First-principles data

With r2SCAN meta-GGA, we obtain for B2AsP (P-4m2) (superlattice with a 3 + 3 repeat) a lowest photon energy hν with α ≥ 10 μm⁻¹ of 3.626 eV, a reflectivity R(λ = 589 nm) of 27.36 %, a n(589 nm) of 3.194, a k at 589 nm of 0.004, a n(193 nm) of 3.303 and a k at 193 nm of 4.178.
With r2SCAN meta-GGA, we obtain for Mg2SnGeO6 (C2/m) (superlattice with a 1 + 1 repeat) a lowest photon energy hν with α ≥ 10 μm⁻¹ of 4.743 eV, a reflectivity R(λ = 589 nm) of 10.42 %, a n(589 nm) of 1.954, a k at 589 nm of 0.000, a n(193 nm) of 2.187 and a k at 193 nm of 0.417.